| Crystal | Case | Functional | Remark | Result |
|---|---|---|---|---|
| otherwise hydrogen-covered GaN(0001) surface | reaction Al(CH3)3(g) + NH2* → NH(Al(CH3)2)* + CH4(g) (exchange with a surface group; the two bonds swap partners) at a surface Ga atom, H on three top atoms in four, a neighbouring Ga bears H, 1.05 nm² cell | r²SCAN+rVV10 | other bonds change too; the surface rearranged as it relaxed | TS distance between the Al and N atoms that become bonded 1.84 angstrom; TS distance between the C and H atoms that become bonded 1.39 angstrom; transition-state interatomic distance of the Al–C bond broken in the reaction 2.14 angstrom; transition-state interatomic distance of the N–H bond broken in the reaction 1.43 angstrom; lower bound on ν‡ (imaginary mode, absolute value) 1349 1/cm |
| AlN(101̄0) surface without adsorbates | reaction Al(CH3)3(g) → Al(CH3)2* + CH3* (dissociative adsorption; Al(CH3)2 goes to the N atom and CH3 to the Al atom) at two bonded surface atoms (bare Al and bare N), 1.23 nm² cell | r²SCAN+rVV10 | - | TS distance between the Al and N atoms that become bonded 1.83 angstrom; TS distance between the C and Al atoms that become bonded 2.00 angstrom; transition-state interatomic distance of the Al–C bond broken in the reaction 2.80 angstrom; lower bound on ν‡ (imaginary mode, absolute value) 80 1/cm |